Computed values

According to MACE-MPA-0 (machine-learned potential), a (001)-oriented surface of Ge<sub>2</sub>NiPd<sub>2</sub>Ru [P-4m2] (film 19.2 angstroms in thickness) has a surface energy γ of 1.13 J/m^2.

According to DFT-r2SCAN, a neutral Sb vacancy defect (Vac<sub>Sb</sub>) (next to 1 Ga and 3 In) in GaIn<sub>2</sub>Sb<sub>3</sub> [P3m1] (24-atom supercell) has a DOS near E<sub>F</sub> (about ±0.4 eV) of 0.116 states/eV per atom.

Experiment gives NSc (Fm-3m) a Debye temperature of 721 K. According to PET-MAD-S 1.6 (machine-learned potential), rock-salt NSc has an aggregate compressional wave velocity V<sub>P</sub> of 9.934 km s⁻¹, a transverse acoustic velocity v<sub>T</sub> in polycrystalline form of 6.263 km s⁻¹ and a θ<sub>D</sub>^el of 916.4 K.

According to PET-OMat-S+D3(BJ) (machine-learned potential), a 2D sheet of As<sub>4</sub>I<sub>3</sub>P<sub>3</sub> [Cm] (layer number N = 1) has a formation energy from the elements of 0.02 eV atom⁻¹.

At the DFT-PBE level, a (111)-oriented surface of antifluorite PRh<sub>2</sub> (film 12.7 angstroms in thickness) shows a WF of 4.60 eV.

According to PET-MAD-S 1.6 (machine-learned potential), Al5SbPAs3 [Cm] has a G<sub>Hill</sub> of 38.51 GPa, a VRH-averaged elastic modulus E of 96.53 GPa, a maximum phonon frequency at Γ (simulation cell) of 401.6 cm-1, a mixing enthalpy with respect to Cm Al<sub>5</sub>P<sub>2</sub>As<sub>3</sub> and Cm Al<sub>5</sub>Sb<sub>2</sub>As<sub>3</sub> of 11.70 meV per atom, a Poisson's ratio (Voigt–Reuss–Hill average) of 0.253 and a hardness (Vickers, empirical estimate) of 5.814 GPa.

According to DFT-PBE, an Al-for-Si substitution (Al<sub>Si</sub>) in NiSi [Pmmn] (25% Al doping) has a DOS near E<sub>F</sub> (about ±0.4 eV) of 0.213 states/eV per atom.

At the DFT-PBE level, a neutral Zr vacancy defect (Vac<sub>Zr</sub>) in HfN<sub>2</sub>Zr [I4<sub>1</sub>/amd] (32-atom supercell) shows a DOS near E<sub>F</sub> (about ±0.4 eV) of 0.268 states/eV per atom.

At the DFT-HSE06 level, a neutral In vacancy defect (Vac<sub>In</sub>) (site 4 of 4) in As<sub>2</sub>GaIn<sub>2</sub>Sb [P3m1] (36-atom supercell) (remark: doubtful: the step to a band edge, which was taken from another method's bands, may not hold here) shows a calculated electronic gap between occupied and empty levels of 0.000 eV.

According to DFT-r2SCAN, a (110)-oriented surface of fluorite-type Cl<sub>2</sub>Sr [Fm-3m] (film 22.0 angstroms in thickness) has a CBM depth below vacuum of 1.11 eV.

At the HSE06@PBE level, ClHNa<sub>2</sub> [R-3m] shows a calculated E<sub>gap</sub> of 5.10 eV.

According to SCAN, a (11-20)-oriented surface of F<sub>4</sub>NaY [R-3m] (film 7.9 angstroms in thickness) has a valence band maximum below the vacuum level of 8.15 eV.

According to EAM (force field), a (110)-oriented surface of Mo<sub>3</sub>W<sub>2</sub> [C2/m] (film 12.6 angstroms in thickness) has a surface energy γ of 2.81 J/m^2.

According to DFT-PBEsol, KLuF4 [R-3m] has a formation energy from the elements of -3.63 eV atom⁻¹.

At the DFT (LDA) level, a (101)-oriented surface of GeS<sub>4</sub>Zn<sub>2</sub> [I-42m] (film 14.0 angstroms in thickness) shows a CBM depth below vacuum of 4.01 eV.

At the r2SCAN+rVV10 level, SbScTe<sub>3</sub> [P2/m] shows a calculated E<sub>gap</sub> of 0.26 eV.

According to DFT-PBEsol, Au2InSn2Sb [P-4m2] has a DOS near E<sub>F</sub> (about ±0.4 eV) of 0.407 states/eV per atom.

According to DFT-PBEsol, a (101)-oriented surface of CuO [P4<sub>2</sub>/mmc] (film 10.1 angstroms in thickness) has a DOS near E<sub>F</sub> (about ±0.2 eV) of 0.592 states/eV per atom.

According to PET-OMat-S (machine-learned potential), a (10-10)-oriented surface of C<sub>3</sub>HfTa<sub>2</sub> [P-3m1] (film 11.0 angstroms in thickness) has a surface energy γ of 3.46 J/m^2.

According to DFT-PBEsol, a (100)-oriented surface of AsLiN<sub>4</sub>NaP [I-4] (film 12.4 angstroms in thickness) has a surface energy γ of 1.76 J/m^2.

According to PET-MAD-S 1.6 (machine-learned potential), the (010) surface of W3MoSi8 [Immm] (11.7 Å film) has a surface energy γ of 2.15 J/m^2.

According to DFT (LDA), a (010)-oriented surface of MoTi [Cmmm] (film 13.8 angstroms in thickness) has a WF of 4.92 eV.

At the HSE06@PBE level, a (010)-oriented surface of CdHg<sub>2</sub>S<sub>4</sub>Zn [Cm] (film 4.1 angstroms in thickness) shows a CBM depth below vacuum of 3.91 eV.

According to rVV10, a 2D sheet of C [R-3m] (4-layer) (remark: doubtful; without LO-TO splitting) has a highest-frequency Γ mode without LO–TO splitting of 1552 cm-1.

At the DFT-PBE level, C<sub>5</sub>Nb<sub>3</sub>Ta<sub>2</sub> [R-3m] shows a DOS near E<sub>F</sub> (about ±0.4 eV) of 0.349 states/eV per atom.

At the DFT-PBEsol level, a (111)-oriented surface of L12 Au<sub>3</sub>Pd (film 9.5 angstroms in thickness) (remark: doubtful: it includes the strain energy of another functional's geometry) shows a surface energy γ of 1.18 J/m^2.

At the DFT-r2SCAN level, a 2D sheet of BiSbTe<sub>3</sub> [R3m] (3-layer) (remark: doubtful) shows a valence band maximum below the vacuum level of 4.70 eV.

According to DFT-r2SCAN, a neutral Ga vacancy defect (Vac<sub>Ga</sub>) in L12 Ga<sub>3</sub>Lu (32-atom supercell) has a mean radial displacement of the defect's first coordination shell (positive outward) of -0.039 Å and a maximum atomic displacement in the host lattice of 0.069 Å.

At the PBE+D3 level, C substituting for N (site 4 of 4) in alpha-Si3N4 [P31c] (1 in 16) shows a total magnetization of the cell of 1 μB and a maximum local spin moment of 0.390 μB.

At the DFT-r2SCAN level, a film, in (110) orientation, of Co (t ≈ 8 Å, outermost Co atoms replaced with Cu) shows a DOS near E<sub>F</sub> (about ±0.2 eV) of 0.817 states/eV per atom, a spin polarisation near the Fermi level of -57.26 % and a maximum local spin moment of 1.925 μB.

According to SevenNet-l3i5 (machine-learned potential), Al<sub>5</sub>GaSb<sub>6</sub> [Cm] has a V/N of 30.2 Å^3/atom.

According to SevenNet-0 (machine-learned potential), a 2D sheet of C<sub>4</sub>Ge<sub>3</sub>Sn has an average two-dimensional elastic modulus E<sub>2D</sub> of 88.97 N/m.